Q: What does DFT (PBEsol) give for a neutral Lu monovacancy in NiLuP (F-43m) (24-atom cell) (remark: doubtful: the moment doesn't fit the electron count, so bands are partly filled on this k-mesh)?
A: The calculated highest occupied to lowest unoccupied eigenvalue gap is 0.000 eV.

Q: What does HSE06+D3(BJ) give for PbSi2N4 (I-42d)?
A: The calculated highest occupied to lowest unoccupied eigenvalue gap is 2.022 eV.

Task: estimate the RPBE result for Ta substituting for Re in Li2IrReO6 (R3) (1 in 4).
Answer: calculated highest occupied to lowest unoccupied eigenvalue gap 0.000 eV

Q: What does DFT (PBEsol) give for As on the Se site in ordered PbSe₀.₂₅S₀.₇₅ (Pm-3m) (1 in 4)?
A: The calculated highest occupied to lowest unoccupied eigenvalue gap is 0.000 eV.

Q: What does MS2 give for Ta on the Sn site (site 2 of 4) in ordered SnS₁.₂₅Se₀.₇₅ (P3m1) (25% Ta) (remark: doubtful: the moment doesn't fit the electron count, so bands are partly filled on this k-mesh)?
A: The calculated highest occupied to lowest unoccupied eigenvalue gap is 0.000 eV.

Q: What does PBE+D4 give for Cs₂Rb₂PCl (R-3m)?
A: The calculated highest occupied to lowest unoccupied eigenvalue gap is 0.041 eV.

Task: estimate the DFT-LDA result for S substituting for N in AgNO2 (Imm2) (1 in 8).
Answer: calculated highest occupied to lowest unoccupied eigenvalue gap 0.193 eV

Q: What does DFT (PBE) give for Sn₄Pb₂Se₃Te₃ (P2/m)?
A: The calculated highest occupied to lowest unoccupied eigenvalue gap is 0.053 eV.

Task: estimate the r2SCAN meta-GGA result for Sb on the Sn site (next to 4 S and 2 Se) in ordered SnS₁.₅Se₀.₅ (Imm2) (1 in 8).
Answer: calculated highest occupied to lowest unoccupied eigenvalue gap 0.000 eV

Task: estimate the DFT (PBEsol) result for a neutral Si monovacancy (next to 4 Si) in ordered Sn₀.₃₇₅Si₀.₆₂₅ (P-43m) (32-atom cell) (remark: doubtful: the moment doesn't fit the electron count, so bands are partly filled on this k-mesh).
Answer: calculated highest occupied to lowest unoccupied eigenvalue gap 0.000 eV

Q: What does HSEsol give for N on the O site in ilmenite-type magnesium titanate (16.7% N)?
A: The calculated highest occupied to lowest unoccupied eigenvalue gap is 2.219 eV, the total spin moment m_s of the cell is 1 Bohr magnetons and the maximum site-projected spin moment is 0.566 Bohr magnetons.

Q: What does PBE+D3(BJ) give for Bi substituting for Te (site 3 of 3) in Sb4S3Te3 (P1) (1 in 9)?
A: The calculated highest occupied to lowest unoccupied eigenvalue gap is 0.000 eV.

Q: What does r2SCAN+D3(BJ)-ATM give for Bi on the Sn site (site 3 of 3) in Sn₃HfS₈ (Cm) (1 in 6) (remark: doubtful: the moment doesn't fit the electron count, so bands are partly filled on this k-mesh)?
A: The calculated highest occupied to lowest unoccupied eigenvalue gap is 0.000 eV.

Q: What does HSEsol give for a neutral C monovacancy (6-fold site) in rhombohedral aluminum carbide (R-3m) (under +1.5% of biaxial strain in the (0001) plane, 49-atom cell)?
A: The calculated highest occupied to lowest unoccupied eigenvalue gap is 0.811 eV, the total spin moment m_s of the cell is 2 Bohr magnetons and the maximum site-projected spin moment is 0.051 Bohr magnetons.

Q: What does r2SCAN+rVV10 give for a neutral W monovacancy in WTiAs₂ (Imm2) (under +1% of biaxial strain in the (010) plane ({100} on the underlying tetragonal axes), 36-atom cell)?
A: The calculated highest occupied to lowest unoccupied eigenvalue gap is 0.000 eV.

Q: What does DFT-LDA give for GaIn₃Te₂Se₂ (P3m1)?
A: The calculated highest occupied to lowest unoccupied eigenvalue gap is 0.053 eV.

Q: What does PBE+D4 give for a neutral Bi monovacancy in BiHg₂K₂Sb (P-6m2) (24-atom cell) (remark: doubtful: the moment doesn't fit the electron count, so bands are partly filled on this k-mesh)?
A: The calculated highest occupied to lowest unoccupied eigenvalue gap is 0.000 eV.

Task: estimate the DFT-LDA result for Nb on the Mo site in manganese molybdate (P2/c) (1 in 4) (remark: not the ground state; doubtful: the moment doesn't fit the electron count, so bands are partly filled on this k-mesh).
Answer: calculated highest occupied to lowest unoccupied eigenvalue gap 0.000 eV

Task: estimate the r2SCAN meta-GGA result for a neutral native O interstitial in alpha-lead dioxide (Pbcn) (24-atom cell).
Answer: calculated highest occupied to lowest unoccupied eigenvalue gap 0.029 eV

Q: What does r2SCAN meta-GGA give for SnGe7 (P3m1)?
A: The calculated highest occupied to lowest unoccupied eigenvalue gap is 0.000 eV.

Task: estimate the DFT (PBE) result for a neutral O interstitial in YSc2AlN4 (R3m) (32-atom cell).
Answer: calculated highest occupied to lowest unoccupied eigenvalue gap 0.159 eV

Task: estimate the PBE+D3 result for AlIn₅As₆ (P3m1).
Answer: calculated highest occupied to lowest unoccupied eigenvalue gap 0.090 eV

Q: What does PBE+D3(BJ) give for Sb on the Mo site in MoWSSe₃ (P3m1) (1 in 4)?
A: The calculated highest occupied to lowest unoccupied eigenvalue gap is 0.000 eV.

Task: estimate the r2SCAN+D4 result for a neutral Se monovacancy (site 2 of 3) in BiSb₃Se₃Te₃ (Cm) (30-atom cell).
Answer: calculated highest occupied to lowest unoccupied eigenvalue gap 0.085 eV